Computed values

Task: estimate the r2SCAN result for PrZn<sub>2</sub>Ga<sub>2</sub> in No. 139.
Answer: Fermi velocity 9.05 10⁵ m/s, ħω_p,a 5.39 eV, unscreened plasma frequency along b 5.39 eV and intraband plasma frequency for c-axis polarisation 5.09 eV

Q: What does r2SCAN give for Dy<sub>2</sub>Ni<sub>12</sub>As<sub>7</sub> in No. 174?
A: The Fermi velocity is 1.94 10⁵ m/s.

Task: estimate the r2SCAN result for titanium monoarsenide (TiAs) in No. 194.
Answer: Fermi velocity 3.05 10⁵ m/s, ħω_p,a 2.78 eV, unscreened plasma frequency along b 2.78 eV and intraband plasma frequency for c-axis polarisation 2.09 eV